DFT results

At the r²SCAN level, tetragonal Sc5Mg2RhPt2 in P4/mbm shows a modulus of elasticity in shear of 26.8 GPa, a Young's modulus of 73.4 GPa, a Poisson's ratio (μ) of 0.37, a density of 6.16 g cm⁻³, an inverse volume compressibility of 92.3 GPa and a universal anisotropy index A^U of 0.66.

According to r²SCAN, CaGeSi in C2/m has a mean atomic volume of 23.1 A^3/atom.